{"compound": "CsMnBr3", "space_group": "P63/mmc", "method": "r²SCAN+U+rVV10", "minimum Mn–Br interatomic distance [Å]": 2.69, "minimum Cs–Br interatomic distance [Å]": 3.78}
{"compound": "orthorhombic Ni2Ge", "method": "DFT (r2SCAN)", "a-axis resistivity at 300 K [μΩ·cm]": 22, "resistivity ρb at T = 300 K [μΩ·cm]": 21, "electrical resistivity along the c axis at 300 K [μΩ·cm]": 25}